W₈Hg₃Se₁₆ (P3̄m1, trigonal) / r²SCAN+rVV10 / volumetric mass density 9.14 g/cm³ / E_hull (compound itself excluded from the hull) 26 meV atom⁻¹ / E_coh 4.69 eV per atom
SnY₂Te (R3̄m, rhombohedral) / DFT-r2SCAN / shear elastic modulus 34 GPa / Young's modulus 84 GPa
Ti₂NiS₄(112̄) (C2/m, monoclinic) / DFT-r2SCAN / WF 5.0 eV
AlCd₂LiSiP₄ (C2, monoclinic) / DFT-r2SCAN / incompressibility 76 GPa
Ba2Sr2Ga2TiTeO12 (R-3m) / DFT-r2SCAN / incompressibility 154 GPa
Sc₆BaTe₈ (P2/m, monoclinic) / DFT-PBEsol / E_f -1.3 eV per atom
Li2TeO4 (P4122) / DFT-r2SCAN / shear elastic modulus 46 GPa / Young's modulus 115 GPa
Zn₁₂Ir₃Ru(0001) (P6̄m2, hexagonal) / BEEF-vdW, on RPBE's structures / C adsorption energy (BEEF-vdW) 3.22 eV / CH₃ adsorption energy (BEEF-vdW) 0.78 eV / ΔΔE_ads(C − CH₃) from DFT with BEEF-vdW 2.43 eV
Pd₃₅Hf₇Te₁₂(001) (I4/mmm, tetragonal) / DFT-r2SCAN / r2SCAN energy change on adsorption of H₂S without dissociation -0.10 eV
CuLuS₂ (P3m1, trigonal) / DFT-r2SCAN / volumetric mass density 6.46 g/cm³ / E_hull (compound itself excluded from the hull) -18 meV atom⁻¹ / E_coh 5.07 eV per atom
Bi₂Sr₄O₉ (P2₁/c, monoclinic) / DFT-r2SCAN / E_f -2.2 eV per atom
SnCaTe₂ (R3̄m, rhombohedral) / HSE06 with spin-orbit coupling / minimum direct gap minus fundamental gap from HSE06 with spin-orbit coupling 0.00 eV / E_g(HSE06) − E_g(HSE06+SOC) 0.20 eV
Ni₁₂Ti₃Sc (P6̄m2, hexagonal) / DFT-r2SCAN / net magnetization 0.0 μ_B/atom
TaW17TcS35 (Cm) / r²SCAN+rVV10 / E_f -0.8 eV per atom
In₂Y₃RbSe₆ (P1̄, triclinic) / DFT-HSE06 / theoretical band gap 1.7 eV
Sc3AlO6 (R3) / DFT-r2SCAN / self-trapping energy of the electron polaron 0.53 eV / energy of the self-trapped electron level below the conduction band edge 1.47 eV / depth of the small electron polaron state localised on scandium 1.47 eV